{"formula": "CoNi2Si6", "sg": "I4/mmm", "case": "(100) surface, 7.6 Å film", "xc": "PBEsol", "remark": "doubtful: it includes the strain energy of another functional's geometry", "surface formation energy [J m-2]": 1.66}
{"formula": "cubic SrSi2", "case": "(001)-oriented surface, 9.7 Å film", "xc": "revPBE", "remark": "doubtful: it includes the strain energy of another functional's geometry", "surface formation energy [J m-2]": 0.79}
{"formula": "rhombohedral Co3Cu3Al2", "sg": "R-3m", "case": "(10-10)-oriented surface, 3.5 Å film", "xc": "PBEsol", "surface formation energy [J m-2]": 2.16}
{"formula": "orthorhombic HfTiC", "sg": "Cmmm", "case": "(010)-oriented surface, 7.6 Å film", "xc": "PBEsol", "surface formation energy [J m-2]": 2.72}
{"formula": "tetragonal LaNbO4", "case": "(001)-oriented surface, 11.7 Å film", "xc": "PBEsol", "surface formation energy [J m-2]": 0.79}
{"formula": "rhombohedral ordered Ga0.5Al0.5As", "sg": "R3m", "case": "(11-20)-oriented surface, 4.0 Å film", "xc": "BLYP", "remark": "doubtful: it includes the strain energy of another functional's geometry", "surface formation energy [J m-2]": 0.39}
{"formula": "rhombohedral ordered K0.5Na0.5F", "sg": "R-3m", "case": "(11-20)-oriented surface, 7.0 Å film", "xc": "PBEsol", "surface formation energy [J m-2]": 0.43}
{"formula": "Rh", "case": "(111)-oriented surface, 4.4 Å film", "xc": "PBEsol", "remark": "doubtful: it includes the strain energy of another functional's geometry", "surface formation energy [J m-2]": 2.42}
{"formula": "orthorhombic AgCuAu2Sn2", "sg": "Immm", "case": "(100)-oriented surface, 8.1 Å film", "xc": "PET-MAD-S 1.6 (machine-learned potential)", "surface formation energy [J m-2]": 0.82}
{"formula": "B2 ScAg", "case": "(110)-oriented surface, 12.2 Å film", "xc": "MACE-MPA-0 (machine-learned potential)", "surface formation energy [J m-2]": 1.06}
{"formula": "trigonal Ga2AlP3", "sg": "P3m1", "case": "(11-20)-oriented surface, 3.8 Å film", "xc": "MS2", "remark": "doubtful: it includes the strain energy of another functional's geometry", "surface formation energy [J m-2]": 0.76}
{"formula": "orthorhombic ordered Hf0.2Zr0.8N", "sg": "Immm", "case": "(010)-oriented surface, 9.1 Å film", "xc": "PBEsol", "surface formation energy [J m-2]": 1.69}